DFT-PBEsol gives Fe$_2$RhCo [Cmmm] (+1.5% isotropic strain within the (100) plane) a volume of 12.1 Å³/atom.
Measurements on CuScO2 (phase not stated) find an optical gap of 3.3 eV. HSEsol gives hexagonal delafossite CuScO$_2$ a calculated band gap of 3.71 eV.
DFT-PBE gives ErNi4B4 [P42/n] a formation energy of -0.41 eV/atom.
DFT-HSE06 predicts that PbSnSSe [R3m] (shear strain of +2.25% between the [1$\bar{1}$00] and [0001] directions) has a calculated band gap of 0.44 eV.
DFT-r2SCAN gives Mg$_2$CdCaSe$_4$ [Cm] (remark: doubtful) a hole mass (harmonic mean over directions) of 1.540 m_e.
DFT-PBE gives BiGeSbTe4 [I-4m2] (remark: doubtful: it includes the strain energy of another functional's geometry) a formation energy of -0.01 eV/atom.
DFT-HSE06 gives a two-dimensional crystal of CuBr a calculated band gap of 3.24 eV.
GLLB-SC predicts that ordered W$_{0.5}$Mo$_{0.5}$S$_{0.75}$Se$_{1.25}$ [P3m1] has a calculated band gap of 0.84 eV.
WC gives Rb$_4$SnO$_4$ [P$\bar{1}$] (+3% strain applied along the [100] axis) an energy relative to the unstrained cell of 2.202 meV/atom and a uniaxial stress, positive in tension of 1.024 GPa.
DFT-PBE predicts that PbTiO$_2$S [Amm2] (12 GPa) has a longest distance from Ti to its first shell of neighbours of 1.806 Å and a change in volume of -11.16 %.
DFT-PBE predicts that zincblende AlP has a hole mass (harmonic mean over directions) of 0.347 m_e.
DFT-PBEsol gives VNiCu [Imm2] (+3% strain applied along the [001] axis) a longest distance from Ni to its first shell of neighbours of 2.612 Å and a mean transverse strain of -0.837 %.
DFT-PBEsol predicts that Ti4NbN5 [R-3m] (+1.6% uniaxial strain along [0001]) has a lattice constant a of 2.975 Å, a lattice constant c of 37.57 Å, a density of 6.132 g/cm³, a mean distance to the nearest neighbour of 2.115 Å, a shortest distance from Nb to its first shell of neighbours of 2.199 Å and a longest distance from Nb to its first shell of neighbours of 2.199 Å.
SevenNet-0 (machine-learned potential) gives HfSiC$_2$ [P6$_3$mc] (+1% isotropic strain within the (10$\bar{1}$0) plane) an energy relative to the unstrained cell of 2.297 meV/atom and a mean in-plane stress, positive in tension of 2.865 GPa.
PET-OMat-S (machine-learned potential) gives ordered ZnGa$_{1.75}$Al$_{0.25}$ [Amm2] a lowest optical phonon at the zone centre (negative if imaginary) of -29.35 cm⁻¹.
SevenNet-0 (machine-learned potential) predicts that Ti$_3$AlB [Pm$\bar{3}$m] (-1.2% strain applied along the [110] axis) has a volume of 15.2 Å³/atom.